## GaAl3O6 in R-3, (11-26) surface
r2SCAN results
surface energy: 1.77 J/m²

## GeI$_{2}$ in P6$_{3}$/mmc
r2SCAN+D4 results
bulk modulus: 16 GPa

## Au$_{4}$AgRb in Cmmm
r2SCAN results
volume: 22.1 Å³ per atom

## Cu$_{6}$Tl$_{4}$O$_{5}$ in P31c
r2SCAN+U results
net magnetic moment: 0.00 μB per atom

## AuCs$_{4}$Cl$_{3}$ in Im$\bar{3}$m
r2SCAN results
formation energy: -1.76 eV per atom

## SnHf$_{3}$O$_{8}$ in Immm
HSE06 results
calculated band gap: 4.48 eV

## Sn$_{2}$Rb$_{2}$O$_{3}$ in Pmmn
r2SCAN results
density: 4.65 g/cm³
energy above competing phases: -62 meV/atom
cohesive energy: 3.93 eV/atom

## MoO3 in R3c
a switching path (energies and Berry phases in r2SCAN+U) results
ideal switching field: 17.0 MV/cm

## ZnCd$_{2}$HgSb$_{4}$ in I2$_{1}$2$_{1}$2$_{1}$
phonons at Γ and the response to a field (r2SCAN) results
static permittivity, as AMSET was given it: 10.9
polar phonon's effective energy: 11 meV

## Ni$_{3}$Mg$_{2}$O$_{6}$ in C2, temperature: 300
r2SCAN+U results
share of the heat-carrying phonons' scattering that is by four-phonon collisions at 300 K by the Boltzmann equation in r2SCAN+U: 7.7 %
free path beyond which half of the heat is carried at 300 K by the Boltzmann equation in r2SCAN+U: 16.7 nm

## SrAg4Bi2 in R-3m
optB86b-vdW results
volume: 24.2 Å³ per atom

## CdZnAs4 in P41
r2SCAN+rVV10 results
volume: 24.9 Å³ per atom

## BAs in P6$_{3}$mc, carriers: holes
a model fitted to full electron-phonon transport (PBEsol, on bands fitted to HSE06's, with spin-orbit coupling) results
best power factor with holes, as a mean over directions, by a model fitted to full matrix elements: 78 μW/(cm K²)

## ordered W$_{0.5}$Mo$_{0.5}$O$_{3}$ in P$\bar{1}$
r2SCAN+U results
shear modulus: 46 GPa
Young's modulus: 98 GPa

## ordered Mg$_{0.5}$Zn$_{0.5}$S in P$\bar{4}$m2, temperature: 300, grain: 20
Boltzmann equation in PET-MAD, on a structure that the potential relaxed and DFT didn't results
share of the lattice thermal conductivity that is tunnelling between modes at 300 K by the Boltzmann equation in a learned potential: 0.34 %
share of the heat-carrying phonons' scattering that is by four-phonon collisions at 300 K by the Boltzmann equation in a learned potential: 8.5 %
free path beyond which half of the heat is carried at 300 K by the Boltzmann equation in a learned potential: 109.3 nm
lattice thermal conductivity along a at 300 K by the Boltzmann equation in a learned potential: 22.58 W/(m K)
lattice thermal conductivity along b at 300 K by the Boltzmann equation in a learned potential: 22.58 W/(m K)
lattice thermal conductivity along c at 300 K by the Boltzmann equation in a learned potential: 17.25 W/(m K)

## RhAcO$_{3}$ in Pnma
r2SCAN results
formation energy: -2.36 eV per atom

## Ti$_{9}$Sc$_{8}$ZnN$_{18}$ in C2/m
r2SCAN results
density: 4.98 g/cm³
energy above competing phases: 36 meV/atom
cohesive energy: 6.43 eV/atom
states at Fermi level: 0.29 per eV per atom

## NbO$_{2}$ in Pbcn
r2SCAN+rVV10 results
net magnetic moment: 0.32 μB per atom

## Ge8Te7Se in R3m
r2SCAN+D4 with independent particles and HSE06's gap, where absorption reaches 1 per μm results
remark: by direct transitions alone, 0.34 eV above the indirect gap
photon energy at which absorption reaches 1 per μm: 0.97 eV

## GaMn$_{2}$Mo$_{3}$N in Fd$\bar{3}$m
revTPSS results
density: 9.23 g/cm³
states at Fermi level: 0.73 per eV per atom

## CaGaSiAs3 in Cc
HSE06 results
calculated least direct gap: 2.00 eV

## CrMgKO$_{4}$F in Pna2$_{1}$, temperature: 300
Boltzmann equation in r2SCAN results
mean width of the phonons, as a share of their frequency, at 300 K by the Boltzmann equation in r2SCAN: 4.56 %
share of the lattice thermal conductivity that is tunnelling between modes at 300 K by the Boltzmann equation in r2SCAN: 58.63 %

## Li2PdCuH6 in Fm-3m, spin-orbit: if heavy
linear response in r2SCAN results
electron-phonon coupling λ in r2SCAN, with any correction for spin-orbit coupling: 0.85

## ZnMo$_{2}$TiC$_{2}$(10$\bar{1}$0) slab in P6$_{3}$/mmc
r2SCAN results
work function: 4.19 eV

## SO$_{2}$ in Aea2
rev-vdW-DF2 results
net magnetic moment: 0.00 μB per atom

## Rb$_{2}$Si$_{2}$O$_{5}$ in P$\bar{4}$3m
r2SCAN results
shear modulus: 12 GPa
Young's modulus: 32 GPa
measured: Rb2Si2O5 (amorphous): shear modulus = 13.9 GPa

## Zn(OH)$_{2}$·H$_{2}$O in P31c
r2SCAN results
electronic permittivity by r2SCAN: 2.18

## Bi$_{2}$O$_{2}$S in Pnnm
r2SCAN results
bulk modulus: 57 GPa

## Sr$_{2}$Br$_{3}$F$_{13}$ in P$\bar{1}$, gap: own, wavelength: 589, thickness: 500
r2SCAN with independent particles and PBE0's gap, at 589 nm results
refractive index at 589 nm, if that lies below the direct gap: 1.51
birefringence at 589 nm, if that lies below the direct gap: 0.270

## Dy3Mg13 in Pm-3m
r2SCAN, quasi-harmonic to first order results
mean linear thermal expansion at 300 K by r2SCAN: 18.4 10⁻⁶/K
mean Grüneisen parameter at 300 K by r2SCAN: 1.39
thermal pressure coefficient at 300 K by r2SCAN: 2.27 MPa/K

## Ni$_{6}$FeMn$_{3}$ in Pm
r2SCAN results
net magnetic moment: 1.81 μB per atom

## SrAl$_{2}$O$_{7}$B$_{2}$ in P$\bar{6}$
HSE06 results
calculated least direct gap: 6.50 eV